Computed values

one-shot HSE06 on r2SCAN+rVV10 orbitals and geometries predicts that a free-standing (111) film of 8 cation layers cut from polar orthorhombic (Pca21) Hf0.5Zr0.5O2 (polar axis c, Hf and Zr in alternate planes, with 4 × (O replaced by 2 F) on each face per 45 Å² cell) (remark: not checked against measurements; the k-mesh can miss a band edge) has an EA (bulk band edge, positive polar face) of 2.77 eV and a depth of the bulk conduction band minimum below the vacuum level of the negative polar face of 5.58 eV.
one-shot HSE06 on r2SCAN+rVV10 orbitals and geometries gives a free-standing (100) film of 6 cation layers cut from polar orthorhombic (Pca21) ZrO2 (polar axis c, with 2 × (O replaced by NH) on each face per 26 Å² cell) (remark: not checked against measurements; sensitive to the arrangement of H; the k-mesh can miss a band edge) an Eea relative to the bulk conduction-band edge (mean of both sides) of 1.06 eV.
one-shot HSE06 on r2SCAN+rVV10 orbitals and geometries gives a free-standing (010) film of 6 cation layers cut from monoclinic (P21/c) HfO2 (with 2 H2O taken up on each face per 26 Å² cell) (remark: not checked against measurements; sensitive to the arrangement of H; the k-mesh can miss a band edge) an Eea relative to the bulk conduction-band edge (mean of both sides) of 0.94 eV.
one-shot HSE06 on r2SCAN+rVV10 orbitals and geometries predicts that a free-standing (100) film of 6 cation layers cut from anatase (I41/amd) TiO2 (bare) (remark: not checked against measurements; one-shot gaps come out too wide in this compound; the k-mesh can miss a band edge) has an Eea relative to the bulk conduction-band edge (mean of both sides) of 4.08 eV.